DFT results

Formula, Space group, Method, Result
BaSm2O4, No. 62, r2SCAN, "m*h,b 3.9 mₑ; a-axis hole effective mass 4.2 mₑ; m*h,∥c 4.5 mₑ"
Ti2Ta3Si4, No. 14, r2SCAN, R(450 nm) 47 %; R(550 nm) 49 %; R(633 nm) 52 %; R(650 nm) 53 %